Calculated properties

With DFT (LDA), we obtain for tetragonal Mn3Co3Pt2 (space group P4mm) (ε_[110] = +1.2%, uniaxial) (remark: not the ground state) a D(E) averaged from about 0.2 eV below to about 0.2 eV above E_F of 1.165 states/eV per atom, a spin polarization near the Fermi level of -32.12 % and a maximum local spin moment of 3.488 Bohr magnetons. Calculations on FeNi2 (space group Cmmm) with DFT-PBE yield a formation energy per atom of -0.1 eV atom⁻¹. With DFT (LDA), we obtain for tetragonal Sr2PbSnO6 (space group P4/mmm) a formation energy per atom of -2.3 eV atom⁻¹. With DFT-PBE, we obtain for orthorhombic SnGeSi (space group Imm2) a V/N of 26 Å3/atom. With EAM (force field), we obtain for trigonal WMo2 (space group P-3m1) (ε_[0001] = -1.5%, uniaxial) (remark: without LO-TO splitting) a highest Γ-point phonon frequency of 254 1/cm. Calculations on 2H-silicon carbide (space group P63mc) (initialized in the wurtzite phase) with DFT-r2SCAN yield a computed direct band gap of 4.395 eV. Measurements on SiC (3C, F-43m) find a smallest direct gap of 6.0 eV (298 K). With HSE06@PBE, we obtain for monoclinic SnSiO4 (space group C2) (+3% isotropic strain within the (100) plane) a computed direct band gap of 4.554 eV. Calculations on trigonal Hf2S3Se (space group P3m1) with PBE+D3(BJ) yield a formation energy per atom of -1.6 eV atom⁻¹. Calculations on orthorhombic TaW (space group Cmmm) (ε_[100] = -1.5%, uniaxial) with DFT-PBEsol (remark: without LO-TO splitting) yield a highest Γ-point phonon frequency of 203 1/cm. Calculations on anatase-type zirconia with DFT-PBE yield a crystallographic density D_x of 4.681 g/cm^3, a nearest-neighbor distance averaged over all atoms of 2.083 angstrom, a cell parameter a of 4.032 angstrom, a cell parameter along the c axis of 10.76 angstrom and an avg. NN distance at the Zr site (6 neighbors) of 2.110 angstrom. In experiments on ZrO2 (phase not stated), the density is 6.1 g/cm³ (structural zirconia ceramic). Calculations on Ti2Sn2S7Se (space group P3m1) with rev-vdW-DF2 yield a V/N of 21 Å3/atom. Calculations on Ni4Ag5Sn3 (space group P3m1) (at 1.5 GPa) with vdW-DF2 yield a D(E) averaged from about 0.4 eV below to about 0.4 eV above E_F of 0.510 states/eV per atom.